Compound  Functional  Remark  Reaction energy relative to isolated adsorbed species, without coadsorbate interactions [eV]
O-transfer step from adsorbed CHCO to the Ru(10-15) surface, CHCO* → CHC* + O*  RPBE//rev-vdW-DF2  not checked against measurements  -1.25